[BEEF-vdW] WNbSe3Te [P3m1] (remark: without LO-TO splitting): ω_max(Γ) = 286 cm^-1
[PET-OMAD-S (machine-learned potential)] Sc-Mo-Ru compound Sc3MoRu2 [P4/mmm] (remark: without LO-TO splitting): ω_max(Γ) = 288 cm^-1
[DFT-PBEsol] LaO2 (lanthanum oxide) [P-1] (remark: without LO-TO splitting): ω_max(Γ) = 998 cm^-1
[PET-MAD-S 1.6 (machine-learned potential)] MgZrNi2 [Fm-3m], +0.75% shear strain between [001] and [110] (remark: without LO-TO splitting): ω_max(Γ) = 295 cm^-1